DFT results

Q: What does PBEsol + transition-state theory with r2SCAN vibrations give for W5Si3 (pentatungsten trisilicide) (space group I4/mcm, No. 140) (0.2 at.% W-rich) (remark: the same calculation in r2SCAN missed its lab check on diffusion in compounds; leaves out a mechanism that could be faster; a lower path may exist)?
A: The Arrhenius activation energy at 300 °C of the net-transport (not tracer) diffusivity of W (in the basal plane) is 5.33 eV, the log10 of the net-transport (not tracer) diffusivity of W in cm²/s at 100 °C (in the basal plane) is -71.6, the log10 of the net-transport (not tracer) diffusivity of W in cm²/s at 300 °C (in the basal plane) is -46.4 and the log10 of the net-transport (not tracer) diffusivity of W in cm²/s at 400 °C (in the basal plane) is -39.5.